Mo at the coincidence interface of Rh(111) with Si-terminated 3C-SiC(111), one solute atom per 0.75 nm², matched at 4:3 surface cells, rotated by 30°, SiC strained by 0.7% and 0.7% by r2SCAN meta-GGA (remark: not checked against measurements; an idealized interface, with no sites tried inside the SiC; the conductor would break within itself first) => free-surface segregation energy of a solute from a substitutional site in bulk Rh to the Rh fracture surface (negative if bound) -0.35 eV
Nb at the Rh/α-Al2O3 coincidence phase boundary, (111) plane of Rh against the Al-terminated (0001) plane of α-Al2O3, area per solute 0.75 nm², supercell with 3:1 surface cells, rotation angle 30°, in-plane strains in Al2O3 of -2.2% and -2.2% by r2SCAN meta-GGA (remark: not checked against measurements; an idealized interface, with no sites tried inside the Al2O3; the cell's two interfaces act on each other across the thin layer; a lower structure may exist; the host has moments that may be an artifact) => free-surface segregation energy of a solute from a substitutional site in bulk Rh to the Rh fracture surface (negative if bound) -0.43 eV
copper at the coincidence-lattice interface between the (111) face of Rh and the (0001) face of Ti, 1.00 nm² of interface per solute atom, supercell with 16:13 surface cells, rotation angle 13.9°, in-plane strains in Ti of 1.6% and 1.6% by r2SCAN meta-GGA (remark: not checked against measurements; an idealized interface, with no sites tried inside the Ti; a lower structure may exist; the conductor would break within itself first) => impurity segregation energy at the cleaved Ti surface with respect to a substitutional site in the Rh bulk (negative values favour segregation) 0.10 eV
fcc Rh Σ3(112)[1-10] symmetrical tilt grain boundary with Ag solute, solute concentration at the boundary of 1 atom/0.71 nm² by r2SCAN meta-GGA (remark: not checked against measurements) => segregation energy to the free surface, referenced to a substitutional solute in bulk Rh, without solute migration to another surface site after cleavage (negative favours segregation) -0.74 eV